First-principles data

With HSE06, we obtain for BiC2LiO6 in C2, #5 a heat of formation of -1.51 eV per atom.
Calculations on BaBr3Li in Ama2, #40 with r2SCAN yield a heat of formation of -2.21 eV per atom.
With r2SCAN, we obtain for Mn2P2Rb in I4/mmm, #139 a heat of formation of -0.67 eV per atom.
With r2SCAN+rVV10, we obtain for Tl2MoCl6 in I4/mmm a heat of formation of -1.27 eV per atom.